| Formula | System | Method | Remark | Defect formation energy E^f[X^q] for q = +1 [eV] | Defect formation energy E^f[X^q] for q = -1 [eV] |
|---|---|---|---|---|---|
| N on O's site in amorphous InGaZnO4 of low density (4.75 g/cm³) | at an O site originally bonded to Ga at 1.80 Å, Zn at 1.91 Å, Zn at 2.10 Å, Fermi level at the conduction band minimum, against ½N2 and ½O2 | DFT-HSE06 | a learned potential made the glass; not checked against measurements, and a related check on crystals missed; one site in one model | 5.89 | 3.92 |